Within PBEsol, the (10-10) surface of hcp La in P63/mmc (6.3 Å film) is found to have a density of states within about 0.2 eV of the Fermi energy of 2.021 states/eV per atom.
Within PBE, the (010) surface of orthorhombic TiNbGe4 in Amm2 (9.3-Å-thick slab) is found to have a density of states within about 0.2 eV of the Fermi energy of 0.555 states/eV per atom.
ZrOs in Pm-3m was studied in LDA, where its density of states within about 0.2 eV of the Fermi energy equals 0.210 states/eV per atom and its average Fermi velocity equals 8.916 10⁵ m/s.
Within PBE, the (001) surface of Fe2Co2Ni in C2/m (5.5 Å film) is found to have a density of states within about 0.2 eV of the Fermi energy of 1.410 states/eV per atom, a spin polarization ratio near the Fermi energy of -76.71 % and a max. atomic spin moment m_s of 2.870 Bohr magnetons.
An atomically thin sheet of monoclinic AlTaTe4 in P2/m (1 layer thick) was studied in LDA (remark: doubtful: the k-mesh, or the interpolation on it, may be too coarse), where its density of states within about 0.2 eV of the Fermi energy equals 0.279 states/eV per atom.
The (10-10) surface of trigonal Mg3Li2Au in P-3m1 (4.0-Å-thick slab) was studied in PBEsol, where its density of states within about 0.2 eV of the Fermi energy equals 0.470 states/eV per atom.
Within LDA, the (001) surface of orthorhombic ordered Al0.5Ga0.5P in Pmmn (7.2-Å-thick slab) (remark: doubtful) is found to have a density of states within about 0.2 eV of the Fermi energy of 0.260 states/eV per atom.
Within r2SCAN+D3(BJ), the (010) surface of HfTaNbC3 in Imm2 (6.7 Å film) is found to have a density of states within about 0.2 eV of the Fermi energy of 0.234 states/eV per atom.
The (001) surface of rock-salt YSb in Fm-3m (18.6 Å film) was studied in PBE, where its density of states within about 0.2 eV of the Fermi energy equals 0.119 states/eV per atom.
The (001) surface of pyrite-type PdSe2 (6.3-Å-thick slab) was studied in PBEsol, where its density of states within about 0.2 eV of the Fermi energy equals 0.251 states/eV per atom.
Within r2SCAN, the (100) surface of SrSnP in P4/nmm (6.5 Å film) is found to have a density of states within about 0.2 eV of the Fermi energy of 0.246 states/eV per atom.
The (11-20) surface of trigonal AgCoNiAl3 in P3m1 (4.2-Å-thick slab) was studied in PBE, where its density of states within about 0.2 eV of the Fermi energy equals 0.825 states/eV per atom.
The (001) surface of tetragonal ZrNi4As2 in P42/mnm (9.3-Å-thick slab) was studied in r2SCAN, where its density of states within about 0.2 eV of the Fermi energy equals 0.771 states/eV per atom.
Within PBE, orthorhombic ordered PtGe0.5Si0.5 in Pmn21 is found to have a density of states within about 0.2 eV of the Fermi energy of 0.246 states/eV per atom.
Within LDA, a slab model of the (100) surface of AlCu (thickness t ≈ 9 Å) is found to have a density of states within about 0.2 eV of the Fermi energy of 0.356 states/eV per atom.
Within r2SCAN, the (100) surface of orthorhombic IrNiGe2 in Pmn21 (7.3-Å-thick slab) is found to have a density of states within about 0.2 eV of the Fermi energy of 0.578 states/eV per atom.
The (0001) surface of hexagonal Pt2Si3 in P63/mmc (18.1-Å-thick slab) was studied in r2SCAN, where its density of states within about 0.2 eV of the Fermi energy equals 0.277 states/eV per atom.
The (10-10) surface of hexagonal PdNiSi in P-62m (21.1-Å-thick slab) was studied in PBEsol, where its density of states within about 0.2 eV of the Fermi energy equals 0.280 states/eV per atom.
Within LDA, the (11-20) surface of MgTiB4 in P6/mmm (7.5 Å film) is found to have a density of states within about 0.2 eV of the Fermi energy of 0.351 states/eV per atom.
Within PBE, the (110) surface of tetragonal NiCuAl2 in P4/mmm (8.2-Å-thick slab) is found to have a density of states within about 0.2 eV of the Fermi energy of 0.367 states/eV per atom.
An atomically thin sheet of trigonal SnSTe in P3m1 (3-layer-thick film) was studied in vdW-DF-cx, where its density of states within about 0.2 eV of the Fermi energy equals 0.367 states/eV per atom.
The (10-10) surface of trigonal CoNi2Si6 in P-3m1 (9.9-Å-thick slab) was studied in PBE (remark: doubtful), where its density of states within about 0.2 eV of the Fermi energy equals 0.335 states/eV per atom.
Within PBE, the (111) surface of Mg3Lu in Pm-3m (10.4 Å film) is found to have a density of states within about 0.2 eV of the Fermi energy of 0.799 states/eV per atom.
Within PBE, the (110) surface of cubic ScHfCo2 in Fm-3m (8.9-Å-thick slab) is found to have a density of states within about 0.2 eV of the Fermi energy of 0.712 states/eV per atom, a spin polarization ratio near the Fermi energy of -4.33 % and a max. atomic spin moment m_s of 0.292 Bohr magnetons.